Computed values

Calculations on LiRhIn2 (Fm-3m) with DFT (PBEsol) (remark: without LO-TO splitting) yield a highest optical phonon frequency at Γ of 341 cm-1.
With AM05, we obtain for the Mn-Co-Ni compound MnCoNi₂ (Pmmm) (uniaxial strain ∥ [001]: -1%) a magnetic moment per atom of 0.0 μ_B/atom.
With DFT (PBEsol), we obtain for ordered Si₁.₅Ge₀.₅C (Imm2) ((001) biaxial strain, ε = -1.5%) an average DOS within approximately ±0.2 eV of the Fermi level of 0.132 states/eV per atom, a strain energy per atom of 5.410 meV/atom and a half-trace of the in-plane stress tensor (compression negative) of -4.456 GPa.
Calculations on Ga₄N₃P (Imm2) with PET-OMAD-S+D3(BJ) (machine-learned potential) yield an atomic volume of 13 Å^3/atom.
With PET-MAD-S 1.6 (machine-learned potential), we obtain for InGaPAs (R3m) an atomic volume of 24 Å^3/atom.
With r2SCAN+rVV10, we obtain for the scandium tantalum vanadium oxide Sc₂TaVO₈ (I4̄) a computed energy band gap of 2.8 eV.
With DFT (PBE), we obtain for the yttrium scandium indium nitride Y₂Sc₂InN₅ (R3m) ((112̄0) biaxial strain, ε = -1.5%) a computed energy band gap of 0.6 eV.
Calculations on ordered PbHf₀.₅Zr₀.₅O₃ (P4/mmm) with DFT (PBEsol) yield a computed lowest direct bandgap of 2.244 eV.